Simulation summary

We ran PBEsol on the band of the antisymmetric deformation of CH3 bonded to O (4 modes per cell) at the reacting site after the step O-Hf(OMe)3* + H2S → O-Hf(OMe)2(SH)* + MeOH (earlier: Hf(OMe)4 monomer binds at O-H and loses OMe as MeOH) on (101) surface of α-cristobalite SiO2 with 4.9 Q³ silanols/nm² (A_cell = 1.6 nm²) (remark: such values missed their lab check in r2SCAN+rVV10; the product may have lower forms) and found that its harmonic wavenumber (intensity-weighted mean) is 1421 cm-1.